Calculated properties

## cubic LiCdSb (#216)
r²SCAN+rVV10, harmonic results
highest phonon frequency calculated with r2SCAN: 284 cm⁻¹
phonon ω<sub>min</sub> (r2SCAN, negative if imaginary, else 0): 0 cm⁻¹
lowest zone-centre optical mode frequency calculated with r2SCAN (negative if imaginary): 131 cm⁻¹
mean vibration frequency of antimony atoms with the r²SCAN meta-GGA: 110 cm⁻¹
RMS displacement of Sb along one axis at 0 K (r2SCAN): 0.0405 Å
antimony mean force constant ⟨F⟩ calculated with r2SCAN: 104 N/m

## half-Heusler LiMgSb (F-43m)
r²SCAN+rVV10, harmonic results
highest phonon frequency calculated with r2SCAN: 358 cm⁻¹
phonon ω<sub>min</sub> (r2SCAN, negative if imaginary, else 0): 0 cm⁻¹
lowest zone-centre optical mode frequency calculated with r2SCAN (negative if imaginary): 222 cm⁻¹
mean vibration frequency of antimony atoms with the r²SCAN meta-GGA: 106 cm⁻¹
one-dimensional root-mean-square displacement of antimony at 298 K from dispersion-corrected r2SCAN: 0.096 Å